crystal; space group; case; method; remark; electron work function [eV]
BaAu2Si; I41/amd; (110) surface, 9.4 Å film; LAK; -; 3.10
CuBi; -; Ge-for-Bi substitution (11-fold site) in a sheet, substituted fraction x = 1/16; GGA-PBEsol; doubtful; 3.83